DFT results

According to r2SCAN, Nb2Ni [Fmmm] has a B_0 of 191 GPa. According to SevenNet-0 (machine-learned potential), KIn3I4 (potassium indium iodide) [No. 65] has a B_0 of 15 GPa. According to HSEsol, the V-Pd-Au compound V2PdAu [No. 123] (at the lattice parameters of V2PdCu) has a B_0 of 356 GPa. According to MACE-MPA-0 (machine-learned potential), the Ti-Rh-Ni compound Ti2RhNi8 [No. 12] has a B_0 of 184 GPa. At the r2SCAN level, the Ti-Rh-Co-Cd compound TiRhCoCd [No. 216] shows a B_0 of 184 GPa. At the rigid-ion Morse (force field) level, Ba3Sr2ZnO6 (barium strontium zinc oxide) [No. 5] shows a B_0 of 64 GPa. According to PBEsol, ordered In0.2Al0.8P0.8As0.2 [No. 44] has a B_0 of 80 GPa. According to PBEsol, GdCoGe3 (gadolinium cobalt germanide) [No. 107] has a B_0 of 110 GPa. According to PBEsol, the Co-In compound Co2In3 [No. 164] has a B_0 of 116 GPa. At the BEEF-vdW level, vanadyl phosphate [No. 129] (initial space group P4/nmm) shows a B_0 of 54 GPa. According to SevenNet-l3i5 (machine-learned potential), Sr2ZrTaO6 (strontium zirconium tantalum oxide) [No. 225] (at the lattice parameters of Ba2ZrTaO6) has a B_0 of 140 GPa. According to PBEsol, FeB-type hafnium monosilicide has a B_0 of 162 GPa. According to PET-OMat-S (machine-learned potential), the Ni-In compound Ni5In2 [No. 66] has a B_0 of 142 GPa. At the PET-OMat-S (machine-learned potential) level, RbKAuAs [P21/m] shows a B_0 of 18 GPa. According to MACE-MPA-0 (machine-learned potential), the Ag-Pd-Sn compound Ag5Pd5Sn2 [No. 25] (Pmm2 configuration, 58% heteroatomic pairs) has a B_0 of 100 GPa. At the r2SCAN level, ZrNbAg12Sb2 (zirconium niobium silver antimonide) [No. 139] (at the lattice parameters of ZrNbPd12Sb2) shows a B_0 of 219 GPa.